First-principles data

[HSE06 (relaxed in HSE06) + transition-state theory with r2SCAN prefactors] hydrogen interstitial defect in amorphous In-Ga-Zn oxide of metal composition In:Ga:Zn = 2:3:1, structure 7, 174 atoms per cell (remark: a learned potential made the glass; the activation energy is too high, to judge by measurements): activation energy for defect diffusion (charge +1, 100–400 °C) = 1.35 eV, Arrhenius pre-exponential of the diffusivity as log10(D_0 in cm²/s), q = +1, T = 100–400 °C = -1.7
[DD-PBE0 + transition-state theory with r2SCAN prefactors] V_O in amorphous In-Ga-Zn-O (In:Ga:Zn = 3:2:1 at. ratio), structure 8, 174 atoms per cell (remark: a learned potential made the glass; not checked against measurements): activation energy for defect diffusion (charge +2, 100–400 °C) = 1.41 eV, Arrhenius pre-exponential of the diffusivity as log10(D_0 in cm²/s), q = +2, T = 100–400 °C = -1.8